First-principles data

Fr2HfF6 (P-3m1, no. 164) | PET-MAD-S 1.6 (machine-learned potential) | elastic stiffness coefficient c44 12.67 GPa | VRH Poisson's ratio 0.294 | longitudinal acoustic velocity (polycrystalline average) 2.258 km/s | transverse elastic wave velocity in the polycrystal 1.219 km/s | Debye temperature from elastic constants 144.8 K
BaCdAu2Ga (I-4m2, no. 119) | PET-OMat-S (machine-learned potential) | elastic stiffness coefficient c44 15.30 GPa | VRH Poisson's ratio 0.394 | longitudinal acoustic velocity (polycrystalline average) 2.691 km/s | transverse elastic wave velocity in the polycrystal 1.125 km/s | Debye temperature from elastic constants 128.7 K
GaAl2PSb2 (P3m1, no. 156) | PET-OMAD-S (machine-learned potential) | elastic stiffness coefficient c44 25.92 GPa | VRH Poisson's ratio 0.281 | calculated Vickers hardness (empirical relation) 4.324 GPa | longitudinal acoustic velocity (polycrystalline average) 4.713 km/s | transverse elastic wave velocity in the polycrystal 2.599 km/s | Debye temperature from elastic constants 291.1 K
LiCu3TiS4 (P-43m, no. 215) | DFT (PBEsol) | elastic stiffness coefficient c44 23.24 GPa | VRH Poisson's ratio 0.299 | longitudinal acoustic velocity (polycrystalline average) 5.010 km/s | transverse elastic wave velocity in the polycrystal 2.684 km/s | Debye temperature from elastic constants 342.6 K
B2NP (P3m1, no. 156) | PET-OMAD-S (machine-learned potential) | elastic stiffness coefficient c44 159.9 GPa | VRH Poisson's ratio 0.198 | calculated Vickers hardness (empirical relation) 24.77 GPa | longitudinal acoustic velocity (polycrystalline average) 11.69 km/s | transverse elastic wave velocity in the polycrystal 7.174 km/s | Debye temperature from elastic constants 1147 K
NbWMo2Si8 (P4/mmm) | PET-OMat-S (machine-learned potential) | elastic stiffness coefficient c44 165.5 GPa | VRH Poisson's ratio 0.194 | longitudinal acoustic velocity (polycrystalline average) 7.563 km/s | transverse elastic wave velocity in the polycrystal 4.660 km/s | Debye temperature from elastic constants 636.7 K
RbAg2YCl6 (R-3, no. 148) | SevenNet-l3i5 (machine-learned potential) | elastic stiffness coefficient c44 3.81 GPa | VRH Poisson's ratio 0.367 | longitudinal acoustic velocity (polycrystalline average) 2.455 km/s | transverse elastic wave velocity in the polycrystal 1.126 km/s | Debye temperature from elastic constants 117.7 K
Ti7Au (P4/mmm, no. 123) | PET-OMAD-S (machine-learned potential) (remark: doubtful: it relaxed to a cell whose proportions differ from the given one's by over 8%) | elastic stiffness coefficient c44 50.00 GPa | VRH Poisson's ratio 0.424 | longitudinal acoustic velocity (polycrystalline average) 4.496 km/s | transverse elastic wave velocity in the polycrystal 1.637 km/s | Debye temperature from elastic constants 217.9 K
pilsenite (Bi4Te3) (R-3m) | DFT (PBEsol) | elastic stiffness coefficient c44 35.06 GPa | VRH Poisson's ratio 0.265 | longitudinal acoustic velocity (polycrystalline average) 2.884 km/s | transverse elastic wave velocity in the polycrystal 1.632 km/s | Debye temperature from elastic constants 167.2 K
TaMoSi4C6 (P3m1, no. 156) | MACE-MPA-0 (machine-learned potential) | elastic stiffness coefficient c44 79.08 GPa | VRH Poisson's ratio 0.274 | longitudinal acoustic velocity (polycrystalline average) 7.595 km/s | transverse elastic wave velocity in the polycrystal 4.241 km/s | Debye temperature from elastic constants 621.6 K
Cd6ZnTe7 (R3m, no. 160) | Stillinger-Weber (force field) | elastic stiffness coefficient c44 17.44 GPa | VRH Poisson's ratio 0.305 | longitudinal acoustic velocity (polycrystalline average) 3.482 km/s | transverse elastic wave velocity in the polycrystal 1.844 km/s | Debye temperature from elastic constants 191.2 K
TaMo8 (I4/mmm, no. 139) | EAM (force field) | elastic stiffness coefficient c44 110.6 GPa | VRH Poisson's ratio 0.302 | longitudinal acoustic velocity (polycrystalline average) 6.091 km/s | transverse elastic wave velocity in the polycrystal 3.243 km/s | Debye temperature from elastic constants 429.6 K
IrRhZn4Si2 (P-6m2, no. 187) | PET-OMAD-S (machine-learned potential) | elastic stiffness coefficient c44 52.33 GPa | VRH Poisson's ratio 0.318 | longitudinal acoustic velocity (polycrystalline average) 5.141 km/s | transverse elastic wave velocity in the polycrystal 2.654 km/s | Debye temperature from elastic constants 363.5 K
TiOsCoGa (F-43m) | vdW-DF3-opt2 | elastic stiffness coefficient c44 116.8 GPa | VRH Poisson's ratio 0.300 | longitudinal acoustic velocity (polycrystalline average) 5.634 km/s | transverse elastic wave velocity in the polycrystal 3.012 km/s | Debye temperature from elastic constants 423.7 K
Hg5Se4Te (R3m, no. 160) | SevenNet-0 (machine-learned potential) | elastic stiffness coefficient c44 7.60 GPa | VRH Poisson's ratio 0.401 | longitudinal acoustic velocity (polycrystalline average) 2.607 km/s | transverse elastic wave velocity in the polycrystal 1.059 km/s | Debye temperature from elastic constants 112.4 K
SrMgPt2Al (I-4m2, no. 119) | SevenNet-0 (machine-learned potential) | elastic stiffness coefficient c44 25.31 GPa | VRH Poisson's ratio 0.387 | longitudinal acoustic velocity (polycrystalline average) 3.701 km/s | transverse elastic wave velocity in the polycrystal 1.591 km/s | Debye temperature from elastic constants 193.8 K
ScPtGa (P-62m, no. 189) | PET-MAD-S 1.6 (machine-learned potential) | elastic stiffness coefficient c44 64.58 GPa | VRH Poisson's ratio 0.342 | longitudinal acoustic velocity (polycrystalline average) 4.186 km/s | transverse elastic wave velocity in the polycrystal 2.052 km/s | Debye temperature from elastic constants 265.7 K
Mg3Ti2 (R-3m, no. 166) | SevenNet-l3i5 (machine-learned potential) | elastic stiffness coefficient c44 10.18 GPa | VRH Poisson's ratio 0.415 | longitudinal acoustic velocity (polycrystalline average) 4.963 km/s | transverse elastic wave velocity in the polycrystal 1.891 km/s | Debye temperature from elastic constants 234.2 K
Ba3PbZr2O9 (P-3m1, no. 164) | MACE-MPA-0 (machine-learned potential) | elastic stiffness coefficient c44 76.04 GPa | VRH Poisson's ratio 0.270 | longitudinal acoustic velocity (polycrystalline average) 5.859 km/s | transverse elastic wave velocity in the polycrystal 3.287 km/s | Debye temperature from elastic constants 434.6 K
ZrTi2AlIn2 (I4/mmm, no. 139) | PET-OMat-S (machine-learned potential) | elastic stiffness coefficient c44 74.10 GPa | VRH Poisson's ratio 0.272 | longitudinal acoustic velocity (polycrystalline average) 5.011 km/s | transverse elastic wave velocity in the polycrystal 2.805 km/s | Debye temperature from elastic constants 346.6 K
TiHfV2N4 (P3m1, no. 156) | PET-OMat-S (machine-learned potential) | elastic stiffness coefficient c44 98.16 GPa | VRH Poisson's ratio 0.339
LaCl2I (R-3m, no. 166) | PET-OMAD-S+D3(BJ) (machine-learned potential) | elastic stiffness coefficient c44 19.26 GPa | VRH Poisson's ratio 0.335
MgCaPt2Al2 (P-3m1, no. 164) | MACE-MPA-0 (machine-learned potential) | elastic stiffness coefficient c44 28.87 GPa | VRH Poisson's ratio 0.283 | longitudinal acoustic velocity (polycrystalline average) 3.901 km/s | transverse elastic wave velocity in the polycrystal 2.146 km/s | Debye temperature from elastic constants 265.0 K
CsZn4P2As (P4/mmm, no. 123) | DFT (PBEsol) | elastic stiffness coefficient c44 21.59 GPa | VRH Poisson's ratio 0.243 | longitudinal acoustic velocity (polycrystalline average) 3.813 km/s | transverse elastic wave velocity in the polycrystal 2.223 km/s | Debye temperature from elastic constants 264.6 K
Pt5Al (P-62m, no. 189) | PET-OMat-S (machine-learned potential) | elastic stiffness coefficient c44 10.61 GPa | VRH Poisson's ratio 0.458 | longitudinal acoustic velocity (polycrystalline average) 3.701 km/s | transverse elastic wave velocity in the polycrystal 1.026 km/s | Debye temperature from elastic constants 140.1 K
Ag2ZnGeTe4 (I-4) | MACE-MPA-0 (machine-learned potential) | elastic stiffness coefficient c44 17.86 GPa | VRH Poisson's ratio 0.344 | longitudinal acoustic velocity (polycrystalline average) 3.071 km/s | transverse elastic wave velocity in the polycrystal 1.496 km/s | Debye temperature from elastic constants 158.1 K
Li3YAs2 (P-3m1) | PET-OMAD-S (machine-learned potential) | elastic stiffness coefficient c44 45.76 GPa | VRH Poisson's ratio 0.174 | longitudinal acoustic velocity (polycrystalline average) 5.215 km/s | transverse elastic wave velocity in the polycrystal 3.277 km/s | Debye temperature from elastic constants 417.3 K
GaAl3B2Sb6 (P3m1) | DFT (PBEsol) | elastic stiffness coefficient c44 29.45 GPa | VRH Poisson's ratio 0.269 | calculated Vickers hardness (empirical relation) 5.088 GPa | longitudinal acoustic velocity (polycrystalline average) 4.644 km/s | transverse elastic wave velocity in the polycrystal 2.611 km/s | Debye temperature from elastic constants 294.7 K
SrPtAl2 (R-3m, no. 166) | PET-OMat-S (machine-learned potential) | elastic stiffness coefficient c44 17.83 GPa | VRH Poisson's ratio 0.273 | longitudinal acoustic velocity (polycrystalline average) 4.100 km/s | transverse elastic wave velocity in the polycrystal 2.291 km/s | Debye temperature from elastic constants 265.9 K
MnFe2Pd3 (P4/mmm, no. 123) | PET-OMat-S (machine-learned potential) (remark: not the ground state) | elastic stiffness coefficient c44 87.38 GPa | VRH Poisson's ratio 0.281 | longitudinal acoustic velocity (polycrystalline average) 4.669 km/s | transverse elastic wave velocity in the polycrystal 2.576 km/s | Debye temperature from elastic constants 352.9 K
MgZnTiSnO6 (R3, no. 146) | MACE-MPA-0 (machine-learned potential) | elastic stiffness coefficient c44 37.36 GPa | maximum zone-centre vibrational frequency of the computational cell 654.8 cm-1 | VRH Poisson's ratio 0.306 | longitudinal acoustic velocity (polycrystalline average) 6.106 km/s | transverse elastic wave velocity in the polycrystal 3.227 km/s | Debye temperature from elastic constants 478.0 K
Mg5SSe4 (I4/mmm, no. 139) | MACE-MPA-0 (machine-learned potential) | elastic stiffness coefficient c44 44.65 GPa | VRH Poisson's ratio 0.222 | longitudinal acoustic velocity (polycrystalline average) 5.580 km/s | transverse elastic wave velocity in the polycrystal 3.335 km/s | Debye temperature from elastic constants 403.2 K